Q: What does r2SCAN give for SrMg6Ag4 (P-6m2)?
A: The Fermi-level DOS projected onto Sr 4d orbitals (per eV per Sr atom) is 1.12 and the Fermi-level DOS projected onto Ag 4d orbitals (per eV per Ag atom) is 0.031.

Q: What does r2SCAN give for LaNiRhGa2 (P4/nmm)?
A: The Fermi-level DOS projected onto La 5d orbitals (per eV per La atom) is 0.69, the Fermi-level DOS projected onto La 4f orbitals (per eV per La atom) is 0.087, the Fermi-level DOS projected onto Ni 3d orbitals (per eV per Ni atom) is 0.62, the Fermi-level DOS projected onto Rh 4d orbitals (per eV per Rh atom) is 0.53, the Fermi-level DOS projected onto Ga 4s orbitals (per eV per Ga atom) is 0.060 and the Fermi-level DOS projected onto Ga 4p orbitals (per eV per Ga atom) is 0.49.

Task: estimate the r2SCAN result for Ag6ZnAl5 (C2/m).
Answer: Fermi-level DOS projected onto Ag 4d orbitals (per eV per Ag atom) 0.052, Fermi-level DOS projected onto Zn 3d orbitals (per eV per Zn atom) 0.006 and Fermi-level DOS projected onto Al 3p orbitals (per eV per Al atom) 0.26

Task: estimate the r2SCAN result for Y3CoNi (C2/m, No. 12).
Answer: Fermi-level DOS projected onto Y 4d orbitals (per eV per Y atom) 0.82, Fermi-level DOS projected onto Co 3d orbitals (per eV per Co atom) 0.44 and Fermi-level DOS projected onto Ni 3d orbitals (per eV per Ni atom) 0.31